DFT results

crystal	space group	method	remark	result
CaPd3Al5	Cmcm	r2SCAN	-	CIE 1976 lightness 82; redness (a*) 3; CIE b* 20; chroma in the CIE L*a*b* colour space 20
C6H6CeNO8S	P-1	r2SCAN+rVV10	-	occupation n_4f per Ce atom 1.2; cerium 4f band centre (filled states only, valence band top at zero) -0.31 eV; occupation n_2p per C atom 2.4; carbon 2p band centre (filled states only, valence band top at zero) -7.21 eV; occupation n_2p per O atom 4.7; oxygen 2p band centre (filled states only, valence band top at zero) -5.69 eV
La4AuSeS2	P2/m	r2SCAN+rVV10	-	volume 27 A^3/atom
CsPu2Cl7	Cmmm	r2SCAN+U	-	avg. Bader charge (Cs) 0.92 e; avg. Bader charge (Pu) 2.09 e; avg. Bader charge (Cl) -0.73 e
ScSeCl	Pmmn	HSE06	-	theoretical min. direct gap 2.37 eV; theoretical band gap including spin-orbit coupling 2.23 eV
Ca2AgZn	P4/mmm	r2SCAN	-	unscreened intraband plasma energy 6.15 eV; unscreened plasma energy (minimum over polarisation directions) 5.94 eV; energy of the lowest-lying plasmon 7.08 eV; quasi-static Q_LSPR (−ε1/ε2) at 633 nm 0.58; absorptance averaged over the solar spectrum in the opaque limit 29 %; daylight transmittance of a 10 nm film 50 %
SrPt4B4	I4/m	r2SCAN	-	theoretical band gap including spin-orbit coupling 0.00 eV
CaSb3Se6	P21/m	r2SCAN+rVV10	-	theoretical band gap including spin-orbit coupling 0.00 eV
Nd2Co3Ge5	Ibam	r2SCAN	-	occupation n_5d per Nd atom 2.4; occupied Nd 5d band center relative to the Fermi level -2.84 eV; occupation n_3d per Co atom 8.0; occupied Co 3d band center relative to the Fermi level -1.60 eV; occupation n_4s per Ge atom 1.4; occupied Ge 4s band center relative to the Fermi level -8.82 eV
ZrTiMoRh	P4mm	r2SCAN	-	N(EF) 0.85 per eV per atom
TiRhZn	Cmcm	r2SCAN	-	bulk modulus B0 168 GPa
Zr6CoGa2H10	P-62c	r2SCAN	metallic, and in good metals electrons carry most of the heat	B/G ratio 2.08; longitudinal wave velocity 5.84 km/s; S-wave velocity VS 3.16 km/s; average speed of sound 3.52 km/s; ΘD 480 K; minimum phonon thermal conductivity 1.4 W/m·K